The (001) surface of Ta9Nb2 in C2/m (10.9 Å film) was studied in HSE12 (remark: doubtful: it includes the strain energy of another functional's geometry), where its surface energy σ equals 3.03 J/m2. Within hybrid DFT (HSE06), a (101̄0)-oriented Zr₆SnBi₂ surface in P6̄2m (t_film = 20.0 Å) (remark: doubtful: it includes the strain energy of another functional's geometry) is found to have a surface energy σ of 1.43 J/m2. a (0001)-oriented TaIr₃ surface in R3̄m (t_film = 17.8 Å) was studied in DFT (PBEsol), where its surface energy σ equals 2.96 J/m2. a (010)-oriented CdSiPAs surface in Cc (t_film = 8.1 Å) was studied in PBEsol+D3 (remark: doubtful: it includes the strain energy of another functional's geometry), where its surface energy σ equals 0.90 J/m2. Within HSEsol, a (110)-oriented Fe₅WSi₄ surface in P4/mmm (t_film = 5.8 Å) (remark: doubtful: it includes the strain energy of another functional's geometry) is found to have a surface energy σ of 3.06 J/m2. a (110)-oriented Y₅PdIn₄ surface in P4/mmm (t_film = 7.4 Å) was studied in DFT-LDA (remark: doubtful: it includes the strain energy of another functional's geometry), where its surface energy σ equals 1.23 J/m2. The (110) surface of MgRuCoGe in F-43m (14.6 Å film) was studied in DFT (r2SCAN), where its surface energy σ equals 1.72 J/m2. Within SevenNet-l3i5 (machine-learned potential), the (11-20) surface of PdNiCu2 in R-3m (5.2 Å film) is found to have a surface energy σ of 1.68 J/m2.